Compound	Space group	System	Theory	Remark	Result
NiRuTa2Si2	#160	-	DD-RSH-CAM	-	calculated widest DOS gap near the Fermi level EF 1.032 eV; calculated HOMO-LUMO gap 1.032 eV
lanthanum copper oxide	#64	Cl replacing O (6-fold site), 1 of 16 replaced	r2SCAN+D3(BJ)	-	substitution energy E_sub 3.04 eV
Zr2Sb	#139	(100) face, 6.1-Å-thick slab	PET-OMAD-S (machine-learned potential)	-	specific surface energy 1.57 J m⁻²
BiZnPd6	#123	neutral Zn-on-Bi antisite, 32-site supercell, all Δμ = 0 relative to the elemental phases	SevenNet-0 (machine-learned potential)	-	energy of formation -0.25 eV
KIBr2	#166	Se replacing Br, 1 of 14 replaced	DD-r2SCANH	doubtful	calculated widest DOS gap near the Fermi level EF 2.810 eV
GaNa5Ge2	#11	-	HSE	-	calculated smallest valence-to-conduction band gap at the same k-point 1.013 eV
Co7Ti2	#69	(001) face, 5.8-Å-thick slab	r²SCAN	doubtful	workfunction 4.67 eV
Ti4GeC2Bi	#187	-	r2SCAN+SOC	doubtful: it includes the strain energy of another functional's geometry	E_f -0.74 eV atom⁻¹
LiNaPo	#129	Sb replacing Po, 1 of 8 replaced	TASK	doubtful	total spin magnetic moment of the cell 0.276 Bohr magnetons; largest atomic spin magnetic moment 0.090 Bohr magnetons
AgRu5Y6	-	slab model of the (001) surface, thickness ≈ 7 Å, indexed as {110} in the underlying cubic cell, Os substituted for the outermost Ru	HSE	-	calculated E_gap 0.00 eV
La2Au3Cu	Pmm2	-	r2SCAN+rVV10	-	density of states within about 0.4 eV of the Fermi energy 0.661 states/eV per atom
CaRbCsCl4	#107	(100) face, 10.6-Å-thick slab	HSE	-	electron affinity χ 1.11 eV